First-principles data

In2O3 in the amorphous state, In atom (bonded to 6 O; 2.71 Å from the defect) at interstitial H (charge -1; as a hydroxyl; nearest metals In at 2.6 Å, In at 2.7 Å, In at 2.7 Å, In at 2.7 Å and In at 2.9 Å) / r²SCAN (remark: such values missed their lab check, which had only other elements; a learned potential made the glass; it may ionize in a larger cell; metals trap two of the electrons, and in HSE06 such forms are almost never as stable as charge +1) / indium-115 quadrupolar coupling C_Q: 85 MHz / asymmetry η_Q of the quadrupole coupling tensor: 0.51
Ruddlesden-Popper Sr4Ti3O10 with 2 K for Sr and 2 Ta for Ti in 2 formula units, lowest arrangement found, stress-free, space group C2 / r2SCAN+rVV10 (remark: not checked against measurements; the Ruddlesden-Popper cell can't hold tilts that may lower it) / theoretical band-gap energy: 2.48 eV
chd adsorbed on Mo(110) precovered with 2.3 (Cp) per nm², 1.75 nm² cell, chd: 1,3-cyclohexadiene / optB88-vdW//rev-vdW-DF2 (remark: the same calculation in rev-vdW-DF2 missed its lab check on clean surfaces) / E_ad (negative = bound): -2.04 eV
gas-phase dissociative ionization e⁻ + Sn(OH)(iPr-amd) → Sn(OH)⁺ + iPr-amd + 2 e⁻, iPr-amd: N,N'-diisopropylacetamidinato / PBE0-D3(BJ)//ωB97X-D3(BJ) (remark: not checked against measurements) / thermodynamic threshold energy at 0 K: 10.25 eV
cubic Ga3AlP4 (P-43m), Ni substituting for Ga, alloy with an ordered atomic arrangement / HSE (remark: this method missed its lab check) / max. stable charge state q: 0.00 e / q_min (lowest stable charge state): -2 e
cleavage by H3PO4 of the Si–N bond of Si(SiH3)2(NH2)–NHSiH3, a silicon-rich silicon nitride cluster, in aqueous medium, explicit solvation by 3 further H2O, 1 mol dm⁻³ etchant, by an associative mechanism / PBE0-D3(BJ)/SMD//B3LYP-D4 (remark: this method missed its lab check; no saddle was found, so a constrained structure stands in for it) / G(TS1) − G(separated reactants) for Si–O formation at 25 °C: 16.3 kJ/mol / ΔG(separated reactants → Si-N cleavage TS3) at 25 °C: -13.0 kJ/mol
cubic GaAl3P4 (P-43m), Pt interstitial defect, alloy with an ordered atomic arrangement / DD-RSH-CAM / shortest Pt–P separation, defect charge +2: 2.16 angstrom / shortest Pt–P separation, defect charge +1: 2.24 angstrom / shortest Pt–P separation, defect charge 0: 2.48 angstrom
amorphous Ga-Zn oxide (Ga:Zn = 5:1), Ga atom (neighbours O at 1.78, 1.85, 1.86 and 1.88 Å; nearest metal Ga at 3.05 Å; 2.3 Å from the defect) at an O vacancy with two H 3.8 and 4.0 Å away (charge +1; as unbonded H and H on metal; the missing O was bonded to 3 Ga; the metals nearest to the vacant site are Ga at 1.7 Å, Ga at 2.1 Å, Ga at 2.5 Å, Ga at 3.0 Å and Ga at 3.4 Å) / r²SCAN (remark: a learned potential made the glass; this form is never the stable one in HSE06) / local s spin magnetization inside the PAW sphere: -0.006 electrons / p-orbital spin population in the atom's PAW sphere: -0.006 electrons / local d spin magnetization in the PAW sphere: 0.006 electrons